crystal & symmetry & method & volume [Å³ per atom] \\
\hline
tetragonal Y-Mo-Ru compound Y$_{3}$MoRu$_{4}$ & P4/mmm, #123 & HSEsol & 17.6 \\